Simulation summary

| formula | system | theory | remark | binding energy offset of the aluminum 2p3/2 photoemission peak from the substrate's own peak [eV] | initial-state part of BE(Al 2p3/2) − BE(substrate Al 2p3/2) [eV] | final-state contribution to the Al 2p3/2 core-level shift relative to the substrate peak [eV] |
|---|---|---|---|---|---|---|
| amorphous Al2O3 surface with F at an areal density of 7.2 atoms/nm² | surface Al atom (bonded to 2 F and 2 O, and to O of the adsorbate; 1.2 Å below the adsorbate-free surface's top heavy atom) beside adsorbed atomic O, coverage 0.90 per nm² | r2SCAN ΔSCF on r2SCAN+rVV10 geometries | its lab check passed, but had no case like this; one small patch, and a learned potential made the glass; the surface is metastable, as it has a lower form; a bond of the surface opens | -0.62 | -1.09 | 0.47 |